DFT results

HfSiO₄ in I4₁/amd, Si-site B neighboring the H interstitial (B_Si–Hᵢ), most stable configuration of each charge state by hybrid DFT (HSE06) (remark: not checked against measurements) -> transition level ε(+1/0) measured from the VBM 0.61 eV, pressure dependence of the (+1/0) level above EV, d(ET − EV)/dP 6 meV/GPa, ∂(E_CBM − ε(+1/0))/∂P 18 meV/GPa
(0001)-oriented α-phase Al₂O₃ (initially adsorbate-free) with 2 Br substituted per O removed, at 0.7 O removed per nm², reaction O(surface) + Br2(g) → 2 Br(surface) + 1/2 O2(g), cell area 1.37 nm² by r²SCAN+rVV10 (remark: not checked against measurements) -> avg. reaction energy, zero to current coverage -0.23 eV
clean Cu(111), O atom (bonded to S, and to 2 Cu of the surface) of intact adsorbed SO2, surface coverage 1.14 nm⁻² by RPBE ΔSCF on r²SCAN+rVV10 geometries (remark: not checked against measurements) -> BE(O 1s) + Φ(adsorbate-free surface) − BE(O 1s, O bonded to S in SO₂ gas) -4.81 eV
bare Ru(0001), reaction HfCp(NMe2)3 → C11H22HfN3* + H* (by C-H scission; HfCp(NMe2)3 = (cyclopentadienyl)tris(dimethylamido)hafnium) at a full inhibitor layer of pyridine (bound by pyridine → pyridine*; 2.5 per nm²), 1.57 nm² cell, gas at 10 Pa by transition-state theory on r²SCAN+rVV10 (remark: not checked against measurements; an unconfirmed saddle; with estimated vibrations) -> Arrhenius Ea of the reaction from the adsorbed state at 250 °C 0.90 eV, log10 of the attempt frequency for reaction from the adsorbed state in s⁻¹ at 250 °C 8.4, log10 of the surface reaction rate constant relative to the adsorbed state, k in s⁻¹, T = 250 °C -0.3, log10 of the reactive sticking coefficient at 250 °C -10.9
(001)-oriented polar orthorhombic Hf₀.₅Zr₀.₅O₂ (space group Pca2_1) between short-circuited (110)-oriented tungsten electrodes, 8 cation planes thick, ordered alloy, bcc W strained to fit the film, abrupt single-domain model, polarization counted from cubic fluorite, with 1/2 O added and 1/2 H added for each outermost cation at its top interface, polarized toward the top interface by PBEsol on r²SCAN+rVV10 geometries (remark: not checked against measurements) -> Φn(top interface) − Φn(stoichiometric top interface) -0.22 eV
B-Nb2O5 in C2/c, interstitial Ta, in the growth that favours it most, with chemical potentials relative to the elements of -2.84 eV for Ta by r²SCAN with HSE06 band edges (remark: a lower state may be missing; the guest may have taken a host atom's site; not checked against measurements) -> formation energy (charge +3, Fermi level at VBM) -8.98 eV
gas-phase reaction Hf(NHMe)4 → HfH(NHMe)3 + HN=CH2 by transition-state theory on r²SCAN-D4//PBE0-D3(BJ) (remark: not checked against measurements; the saddle lies below the separated products) -> log10 of the high-pressure-limit rate constant in s⁻¹ at 200 °C -6.6, log10 of the high-pressure-limit rate constant in s⁻¹ at 300 °C -3.3, log10 of the high-pressure-limit rate constant in s⁻¹ at 400 °C -0.9
SiF₃N(CH₃)₂–TiSi₂(131) adsorption system (Strukturbericht C54 substrate, Si/Ti termination, Miller indices in the a < b < c setting) by r²SCAN+rVV10//rev-vdW-DF2 (remark: the same calculation in rev-vdW-DF2 missed its lab check) -> E_ads (negative if bound) -1.22 eV, formation energy with gas-phase CH₄, NH₃, SiH₄, HF and H₂ molecules as reference -3.87 eV
polar o-ZrO₂ with 3.12% of the cations replaced by Sr and 1.56% of the O sites left vacant as compensation, (001) epitaxial film, biaxial strain of 0%, alloy modelled by one Zr₃₁SrO₆₃ SQS, spatially uniform switching via a tetragonal structure by DFT (LDA) (remark: the same calculation in r2SCAN+rVV10 missed its lab check; real films switch at far lower fields) -> Ec,int from the path's maximum slope, forward direction 7.8 MV/cm, intrinsic Ec from the steepest slope of the path (backward) 4.3 MV/cm
gaseous RhH(acac)(NH2)(cod), acac: acetylacetonate, cod: 1,5-cyclooctadiene by ωB97X-D3(BJ) (remark: a species has a lower, rearranged form) -> total dipole moment 3.30 D
NH₃⁺ + Fe(CO)₄ + 2e⁻ fragmentation channel of gas-phase Fe(CO)₄(NH₃) under electron impact by B2GP-PLYP-D3(BJ)//ωB97X-D3(BJ) (remark: not checked against measurements; the double hybrid and the other functionals disagree; a ground state's spin is unsure; spin-contaminated) -> 0 K thermochemical threshold energy 12.33 eV
dissociation of adsorbed HCO into adsorbed CH and an adsorbed O atom on Si-terminated PtSi(011) (axes b < a < c) by harmonic transition-state theory on RPBE//rev-vdW-DF2 -> lg(k_fwd/s⁻¹) at 200 °C 0.6, lg(k_fwd/s⁻¹) at 300 °C 2.9, lg(k_fwd/s⁻¹) at 400 °C 4.5
wurtzite AlN in P63mc, Ge on Al's site next to interstitial N, charge -2 by DFT (r2SCAN) -> Bader partial charge q on one nitrogen atom lying 0.9 Å from the defect center -2.05 e, average Bader charge of 2 N atoms 2.1 Å from the defect center -2.16 e, average Bader charge of 2 Al atoms 2.3 Å from the defect center 2.43 e, average Bader charge of 2 Al atoms 2.5 Å from the defect center 2.43 e, Bader partial charge q on one nitrogen atom lying 2.6 Å from the defect center -2.37 e, Bader partial charge q on one nitrogen atom lying 2.7 Å from the defect center -2.14 e
gaseous [In(OSiMe3)3]2 by PBE0-D3(BJ) -> closest In-O separation between the central atom and its ligands 1.970 angstrom, longest center-to-ligand In-O distance 2.113 angstrom, intrinsic atomic orbital (IAO) charge of the central In atom 1.32 e, Q_Bader of the central In 1.95 e, d(M···M), M = central atom 3.228 angstrom
a-InGaZnO₄ at a low density of 4.75 g/cm³, Zn atom (bonded to 4 O; 2.99 Å from the defect) at an O vacancy (charge 0; the missing O was bonded to 1 In, 1 Ga and 2 Zn; nearest metals Zn at 2.1 Å, Ga at 2.2 Å, In at 2.3 Å, Zn at 2.4 Å and Zn at 3.0 Å) by LAK on r²SCAN geometries (remark: such values missed their lab check; a learned potential made the glass) -> ⁶⁷Zn C_Q 30.9 MHz
SrHfO₃ perovskite (2 N_O + 1 O vacancy per 8 f.u.), lowest-energy configuration found, zero stress, space group P1, pseudocubic axes a ≤ b ≤ c, single-domain response at 0 K and constant strain by DFT-PBEsol (remark: the same calculation in r2SCAN+rVV10 missed its lab check) -> average total (electronic + ionic) dielectric constant 29.9, static dielectric constant ε0 in the a direction 30.0, zero-frequency dielectric constant for E ∥ b 31.0, εc(0) 28.6
hydroxyl-covered monoclinic HfO₂(1̄11) with OH densities of 2.3 nm⁻² (terminal) and 2.3 nm⁻² (bridging), O atom (in C5H6HfO; bonded to H and Hf, and to Hf of the surface) of the adsorbed product of the step (O)2Hf(C5H5)(NMe2)* + H2O → (O)2Hf(C5H5)(OH)* + HNMe2 (earlier: HfCp(NMe2)3 binds at O-H and loses NMe2 as HNMe2, then the grafted group loses NMe2 as HNMe2 to another O-H), surface coverage 0.76 nm⁻² by HSE06 ΔSCF on r²SCAN+rVV10 geometries (remark: not checked against measurements; the product may have lower forms) -> ΔEB(O 1s) relative to O bound to 2 H in H₂O(g) -3.36 eV
aniline adsorbed on bare wurtzite ZnO(10-10), 0.75 intact molecules per nm² by r²SCAN+rVV10 -> surface deformation energy 0.29 eV, adsorbate deformation energy 0.06 eV, ΔE_int of the deformed adsorbate and slab -2.26 eV, E_ads,nl (nonlocal dispersion part of the adsorption energy) -0.45 eV
gas-phase reaction WHCl4 → WCl3 + HCl by PBE0-D3(BJ) -> absolute value of the TS imaginary frequency 465 cm⁻¹, breaking W-H bond length in the transition state 2.484 angstrom, breaking W-Cl bond length in the transition state 2.717 angstrom, forming Cl-H bond length in the transition state 1.306 angstrom
tetragonal PbTiO3 in P4mm, Co on Pb's site by DD-RSH-CAM (remark: this method missed its lab check on levels) -> PL FWHM (300 K, hole capture, initial charge -1) 0.73 eV
gaseous HfCp(OMe)⁻, anion of: (cyclopentadienyl)(methoxo)hafnium by ωB97M-V//ωB97X-D3(BJ) -> spin degeneracy of the electronic ground state 2
one V atom on unsupported monolayer h-BN with a di-vacancy defect by rev-vdW-DF2 on r²SCAN+rVV10 geometries (remark: the same calculation in r2SCAN+rVV10 missed its lab check) -> adsorption energy at the most stable site, relative to the isolated atom (positive = bound) 8.22 eV, energy at the penetration transition state, referenced to the free atom -7.63 eV, ΔE at the most stable site, relative to an adatom on the defect-free sheet -7.45 eV, ETS for penetration vs. adatom on the pristine sheet -6.86 eV
transition state in the aqueous cleavage of the Sc-O bond of Sc(OH)F(H2O)-OSc(OH)2(H2O) (a cluster model of Sc2O3) by acid hydrolysis with H3O⁺, 3 further explicit waters, etchant at 1 mol/L, hydrolysis; at this point: Sc-O breaks by B3LYP-D4/C-PCM -> d(Sc–O) for the bond to the leaving group 2.997 angstrom, magnitude of the imaginary vibrational frequency 99 cm⁻¹
gaseous AsO2Br, name: bromodioxoarsenic by binary-encounter-Bethe (BEB) theory on Hartree-Fock orbitals with an ωB97M-V threshold (remark: not checked against measurements) -> total EI cross section (12 eV) 0.0204 Å², total EI cross section (15 eV) 0.634 Å², total EI cross section (20 eV) 2.48 Å², total EI cross section (30 eV) 5.30 Å², total EI cross section (50 eV) 7.84 Å², total EI cross section (70 eV) 8.55 Å²
the gas-phase dissociation AlMeBr2⁺ → AlBr2⁺ + CH3 by ωB97M-V//ωB97X-D3(BJ) (remark: not checked against measurements) -> energy of dissociation at 0 K 1.07 eV
Si₄O₅N₂ on Si(001), Si dangling bond (backed by three Si, a model of the Pb1 centre) with added H near the interface, 1.1 angstroms inside the silicon from interface 2 by hybrid DFT (HSE06) (remark: one site in one model; shallow levels aren't counted; a lower structure may be missing) -> stable charge state throughout the Si band gap 0.00 e
gas-phase reaction e + ReF₃ → ReF₂ + F⁺ + 2e by PBE0-D3(BJ)//ωB97X-D3(BJ) (remark: not checked against measurements) -> 0 K thermochemical threshold energy 21.96 eV
CH3CH(CH3)NC(CH3)NC(CH3)CH3 adsorbed on Ni-terminated δ-Ni2Si(100) (axes b < a < c) by RPBE//rev-vdW-DF2 (remark: the same calculation in rev-vdW-DF2 missed its lab check) -> E_ads (negative if bound) -0.60 eV, formation energy (gas-phase references: CH₄, NH₃, H₂) 8.71 eV
Ti in P6₃/mmc, Ti-site Ga at an ⟨a⟩ edge dislocation of the prismatic slip system, b = 1/3⟨11-20⟩, ξ ∥ [0001], gliding on (11̄00), periodic images of the defect 9.2 Å apart along the line by DFT-PBEsol -> nearest-neighbor distance of Ga at the dislocation core 2.59 angstrom, Löwdin charge on Ga at the dislocation core -1.13 e, distance r from the core center, most stable site 1.3 angstrom, excess Voronoi cell volume at its preferred segregation site in the solute-free core -4.4 %
H/Si(110) at 1 ML coverage (one H atop each surface Si), band of the antisymmetric C-H stretch of CH3 bonded to Si (6 modes per cell) at the reacting site after the step Si-H* + SiMe3(NMe2) → Si-SiMe3* + HNMe2, simulation cell of 1.3 nm² by DFT-PBEsol (remark: the product may have lower forms) -> intensity-weighted ⟨ν̃_harm⟩ 3031 cm⁻¹
cubic Y₂O₃ in Ia3̄, Y-site Si neighboring a native O interstitial (Si_Y–Oᵢ), +1 charge state, on the yttrium site with 6 oxygen neighbors between 2.25 and 2.33 Å by DFT (r2SCAN) (remark: such values missed their lab check, which had only other elements) -> initial-state Y 3d core-level binding energy shift relative to the pristine crystal for an atom 4.6 Å from the defect center 0.60 eV
α-cristobalite SiO₂(101) with 4.9 Q³ silanols/nm², surface O atom (bonded to H and Si, and to Zr of the adsorbate; 0.1 Å above the adsorbate-free surface's top heavy atom; one of 2 alike) beside intact adsorbed ZrF4, surface coverage 0.61 nm⁻² by HSE06 ΔSCF on r²SCAN+rVV10 geometries (remark: its lab check passed, but had no case like this) -> O 1s BE (vs. E_vac of the adsorbate-free surface, one-point calibration to experiment) 539.65 eV, oxygen 1s core-electron binding energy shift (ΔCEBE) from the same level in the substrate 1.70 eV